crystal & space group & method & result \\
\hline
LaCr2SiGeC & P4mm & LDA & density of states within about 0.4 eV of the Fermi level 0.666 states/eV per atom; spin polarisation near the Fermi level 6.18 %; largest spin moment on one atom 1.525 μB \\
strontium hafnium fluoride (SrHfF6) & Fm-3m, cubic & PBEsol0+SOC & theoretical smallest direct gap 10.13 eV \\